With DFT (PBE), we obtain for CdLa4OS6 (#186) a lowest optical phonon at the zone centre (negative if imaginary) of 34.62 cm⁻¹.
With r2SCAN+rVV10, we obtain for an isolated sheet of Ga2SeS (remark: doubtful) an ionization energy of 6.4 eV.
With DFT (PBE), we obtain for NbLaBa2S6 (#12) ((001) in-plane biaxial strain of +1.6%, no out-of-plane cell relaxation) a mean electron effective mass of 0.52 m_e.
With revPBE, we obtain for Rb4VS4 (P-43m) a net magnetic moment of 0.1 μB/atom.
Calculations on SnCs2Br3I3 (#160) (biaxially strained by +2% in the (11-20) plane) with r2SCAN meta-GGA (remark: doubtful) yield a hole mass (harmonic mean over directions) of 0.810 m_e.
Calculations on Hf2SiGe (#47) with vdW-DF-cx yield a theoretical band gap of 0.0 eV.
Calculations on GaSBr (#59) with r2SCAN meta-GGA (remark: doubtful) yield a mean electron effective mass of 0.67 m_e.
With GW (G₀W₀@PBE), we obtain for 2H-SiC (P63mc) (+3% biaxial strain in the (0001) plane, other dimensions held) a theoretical smallest direct gap of 4.548 eV. When unstrained SiC (cubic, F-43m) is measured, the smallest direct gap is 6.0 eV (300 K).